Simulation summary

Within PBEsol, Mn$_2$Fe$_5$Co in #12 is found to have an average distance from Fe to its 8 nearest neighbors of 2.411 Å and an average distance from Co to its 8 nearest neighbors of 2.411 Å.